| Crystal | Space group | Case | Theory | Theoretical band gap [eV] | experiment |
|---|---|---|---|---|---|
| rhombohedral Pt1 S6 Sn2 | R3̄, No. 148 | - | HSE06+D3 | 2.51 | - |
| Ag8In | I4/mmm | (100) surface, 13.0 Å film | HSE06 | 0.00 | - |
| tetragonal Se1 Te1 Y2 | P4mm, No. 99 | (110)-oriented surface, 5.8 Å film | WC | 0.00 | - |
| rhombohedral Ga3 Pu2 Zn1 | R3̄m, No. 166 | - | LDA | 0.00 | - |
| trigonal P2 Sr3 | P3̄m1, No. 164 | (101̄0)-oriented surface, 4.4 Å film | HISS+SOC | 0.00 | - |
| monoclinic Au1 Sb1 Se3 Sr1 | P2₁/m, No. 11 | (010)-oriented surface, 8.0 Å film | r²SCAN | 1.12 | - |
| monoclinic C1 Si1 | Cm, No. 8 | (010)-oriented surface, 7.4 Å film | WC | 0.00 | bulk C1 Si1 (α (hexagonal), P63mc): band gap = 3.0 eV |
| hexagonal Ca1 Li1 Sn1 | P6̄m2, No. 187 | - | HSE06 | 0.00 | - |